DFT results

- Ti(OiPr)4 adsorbed on chlorinated rutile TiO2(110), with 2.6 terminal Cl and 2.6 bridging Cl per nm², coverage 0.44 per nm², intact: r2SCAN+rVV10 (remark: partly dissociated, with a bond stretched by over 18%; a bond of the surface opens) E<sub>def</sub>,surf 1.80 eV, distortion energy of the adsorbate, E<sub>dist</sub>,ads 2.08 eV, adsorbate-surface interaction energy E<sub>int</sub> at the adsorbed geometry -5.61 eV, E<sub>c</sub>^nl contribution to E<sub>ads</sub> -1.06 eV